First-principles data

[optB88-vdW//rev-vdW-DF2] reaction Ti(CH3)Cl3* → Ti(CH3)Cl2* + Cl* on Al-terminated γ-TiAl(110) precovered with 6.6 C2H5 per nm², A = 1.37 nm² (remark: the same calculation in rev-vdW-DF2 missed its lab check on clean surfaces' barriers; the surface itself rearranges; an adsorbed state may be short-lived; the barrier may be far too high, as the path may not begin at the reactant's lowest pose; the layer rearranges into a higher form than its reference, and a lower one may exist; may include a further rebuilding of the surface; the barrier may be far too high, as the top wasn't joined to the reactant; no saddle, as the path falls straight to the products): E_max(proposed path) − E(adsorbed reactant) = 1.83 eV
[rev-vdW-DF2] the reaction Ni(dmap)* → Ni* + dmap* on Ni(111), dmap: 1-dimethylamino-2-propoxide (remark: this method missed its lab check; no saddle, as the path falls straight to the products): E_max(proposed path) − E(adsorbed reactant) = 0.54 eV
[optB88-vdW//rev-vdW-DF2] surface reaction SiBrI_ads → SiBr_ads + I_ads on tetragonal MoSi2(110) terminated by both Mo and Si atoms (remark: the same calculation in rev-vdW-DF2 missed its lab check; no saddle, as the path falls straight to the products): E_max(proposed path) − E(adsorbed reactant) = 0.09 eV
[optB88-vdW//rev-vdW-DF2] surface step Co(CO)4(ads) → Co(CO)3(ads) + CO(ads) on Al/Co-terminated CoAl(110) with a preadsorbed CO coverage of 4.4 nm⁻², A = 0.91 nm² (remark: the same calculation in rev-vdW-DF2 missed its lab check on clean surfaces' barriers; an adsorbed state may be short-lived; it may split as it lands; no saddle, as the path falls straight to the products): E_max(proposed path) − E(adsorbed reactant) = 0.14 eV
[r2SCAN+rVV10//rev-vdW-DF2] reaction Al(Me-amd)Cl2* → Al(Me-amd)Cl* + Cl* on Al/Cu-terminated θ-CuAl2(101), Me-amd: N,N'-dimethylacetamidinate (remark: the same calculation in rev-vdW-DF2 missed its lab check; an earlier saddle may be higher; no saddle was found on the path): E_max(proposed path) − E(adsorbed reactant) = 0.07 eV, energy of the highest point on the proposed path relative to the gas-phase reactant = -1.73 eV
[RPBE//rev-vdW-DF2] the reaction MoN(PF3)* → MoN* + PF3* on Mo/N-terminated β-Mo2N(001) (remark: a ligand is bound by another atom than usual; no saddle was found on the path): E_max(proposed path) − E(adsorbed reactant) = 0.07 eV
[rev-vdW-DF2] SiH3CH3* dissociation into SiH2CH3* and H* on the Si-terminated (112) surface of tetragonal WSi2 with 18.5 preadsorbed W atoms per nm², A = 1.24 nm² (remark: this method missed its lab check on clean surfaces' barriers; an adsorbed state may be short-lived; it may split as it lands; the barrier may be far too high, as the path may not begin at the reactant's lowest pose; the layer is metastable; the barrier may be far too high, as the top wasn't joined to the reactant; no saddle, as the path falls straight to the products): E_max(proposed path) − E(adsorbed reactant) = 0.54 eV
[RPBE//rev-vdW-DF2] Al(iPr-amd)(C2H5)2* → Al(C2H5)2* + iPr-amd* on Al-terminated Ni2Al3(10-11), iPr-amd: N,N'-diisopropylacetamidinate (remark: no saddle was found on the path; the reactant is unbound in this method, so this means little): E_max(proposed path) − E(adsorbed reactant) = 0.38 eV